[SCAN] zincblende magnesium selenide in F-43m, No. 216: volume per atom = 26.1 A^3/atom